Simulation summary

Calculations on Hf3FeCo2 (P-3m1) (under +6.75% shear between [11-20] and [1-100]) with BEEF-vdW yield an electronic density of states near the Fermi level (within about 0.4 eV) of 0.697 states/eV per atom, a spin polarisation of the electronic states near the Fermi level of 20.31 % and a max. atomic spin moment ms of 0.941 Bohr magnetons.
With r2SCAN+SOC, we obtain for Ti3GaN2 (P63/mmc) (under 7.5 GPa) an electronic density of states near the Fermi level (within about 0.4 eV) of 0.452 states/eV per atom.
With DFT-PBEsol, we obtain for Cu3As2O8 (P-1) (-1.5% uniaxial strain along [100]) (remark: not the ground state) an electronic density of states near the Fermi level (within about 0.4 eV) of 0.271 states/eV per atom, a spin polarisation of the electronic states near the Fermi level of 12.11 %, a max. atomic spin moment ms of 0.528 Bohr magnetons, an elastic strain energy of 0.660 meV per atom and a σ_uniaxial (tensile > 0) of -1.113 GPa.
Calculations on Ta4Ru2NiAl9 (P4mm) with DFT (LDA) yield an electronic density of states near the Fermi level (within about 0.4 eV) of 0.686 states/eV per atom.
Calculations on Ti2ZrMoS8 (P2/m) (in the unit cell of Ti2ZrMoSe8) with r2SCAN+rVV10 yield an electronic density of states near the Fermi level (within about 0.4 eV) of 0.236 states/eV per atom, a spin polarisation of the electronic states near the Fermi level of 83.96 % and a max. atomic spin moment ms of 1.577 Bohr magnetons.
Calculations on Al6Se3S2 (R-3m) with DFT-PBEsol (remark: doubtful: it relaxed to a cell whose proportions differ from the given one's by over 8%) yield an electronic density of states near the Fermi level (within about 0.4 eV) of 0.260 states/eV per atom.
Calculations on Hf2NbTe6 (P-31m) (ordered, space group P-31m, 33% unlike pairs) with DFT (LDA) yield an electronic density of states near the Fermi level (within about 0.4 eV) of 0.470 states/eV per atom.
Calculations on YbRuS3 (Pnma) with DFT-HSE06 (remark: doubtful: the cells may be in different spin or electronic states, so their differences needn't come from the stated change) yield an electronic density of states near the Fermi level (within about 0.4 eV) of 0.782 states/eV per atom.